First-principles data

Calculations on a Mg substitutional in c-Si (charge +1, spin 3/2, about Td symmetry, nucleus: Si with 4 Si at 2.35 to 2.36 Å, 7.73 Å from the atom with the most spin, mean of 12 alike) with HSE06 (remark: the isotropic part lacks core polarization) yield a smallest-magnitude principal value of the ²⁹Si hyperfine tensor of -0.84 MHz, a ²⁹Si hyperfine parameter A$_{2}$ (principal values ordered by magnitude) of -0.97 MHz and a ²⁹Si principal hyperfine coupling constant of largest magnitude of -3.26 MHz.